Simulation summary

* CdNa₂SiSe₄ (I4̄, no. 82): rev-vdW-DF2 formation energy -0.74 eV/atom
* BaSrCa2Au4Zn4 (C2/m): PBEsol density of states within about 0.4 eV of the Fermi energy 0.567 states/eV per atom, Γ-point frequency of the computational cell's topmost phonon branch 199.6 cm⁻¹, energy of mixing ΔE_mix (reference states: BaCaAu₂Zn₂ and SrCaAu₂Zn₂, both in space group P3̄m1) 2.655 meV atom⁻¹